BaZn2Ga2 [I4/mmm] / r2SCAN / perceptual lightness L*: 79 / CIE a*: 3 / CIELAB b* (+ yellow, − blue): 4 / colour coordinate C* (CIELAB): 5
ZrNi4Rh [F-43m] / r2SCAN / perceptual lightness L*: 82 / CIE a*: -4 / CIELAB b* (+ yellow, − blue): 5 / colour coordinate C* (CIELAB): 7
Sc3RhN [Cmcm] / r2SCAN / perceptual lightness L*: 68 / CIE a*: 9 / CIELAB b* (+ yellow, − blue): -2 / colour coordinate C* (CIELAB): 9
Co5Zn3 [Cmmm] / r2SCAN / perceptual lightness L*: 83 / CIE a*: 1 / CIELAB b* (+ yellow, − blue): 4 / colour coordinate C* (CIELAB): 4